Simulation summary

Within DFT (PBEsol), SrBaRbO$_{6}$Cl in R3m (remark: without LO-TO splitting) is found to have a highest-frequency Γ mode without LO–TO splitting of 671 cm-1.